Simulation summary

1. antiperovskite Na3OCl, neutral point defect Li_i, simulation box of 40 atoms: RPBE+D3 calculated widest DOS gap near the Fermi level E_F 2.132 eV, calculated occupied-unoccupied gap 0.000 eV
2. ordered Zn0.5Hg0.5Te (R3m), (11-20) slab, film 11.3 angstroms in thickness: PET-OMAD-S+D3(BJ) (machine-learned potential) surface formation energy 0.45 J/m²
3. ordered W0.5Mo0.5 (Cmmm): DFT (PBEsol) lattice parameter along the a axis 3.139 angstrom, unit-cell edge length b 4.445 angstrom, cell parameter along the c axis 4.447 angstrom, ρ_calc 14.97 g/cm³, mean distance to the closest neighbouring atom 2.721 angstrom, shortest interatomic distance 2.721 angstrom
4. MnCuKS2 (I-4m2), (100) slab, film 5.8 angstroms in thickness: DFT (PBEsol) surface formation energy 0.66 J/m²
5. Ti3SrBa2O9 (P-3m1): SevenNet-0 (machine-learned potential) Debye temperature derived from elastic moduli 589.8 K
6. bismuth bromide (C2/m), nanosheet, 1 monolayer: PBEsol+D3(BJ) CBM depth below vacuum 4.25 eV
7. In2MoWAs2 (C2/m), (100) slab, film 9.3 angstroms in thickness: DFT (PBEsol) DOS near E_F (about ±0.2 eV) 0.741 states/eV per atom
8. 2H-molybdenum diselenide, point defect Sb_Mo, 1/8 substitution: hybrid DFT (HSE06) (remark: doubtful: the step to a band edge, which was taken from another method's bands, may not hold here) calculated occupied-unoccupied gap 0.000 eV
9. WCoP (Pnma), (010) slab, film 5.6 angstroms in thickness: BLYP DOS near E_F (about ±0.2 eV) 0.932 states/eV per atom
10. ordered Sn0.5Ge0.5Te (Cm), (010) slab, film 8.6 angstroms in thickness: DFT (r2SCAN) valence band maximum below the vacuum level 4.57 eV
11. ordered In0.5Al0.5Sb (P3m1), (11-20) slab, film 6.8 angstroms in thickness: DFT (PBE) surface formation energy 0.39 J/m²
12. PtSnS4 (P2/m): DFT (LDA) conduction-band effective mass 0.44 m₀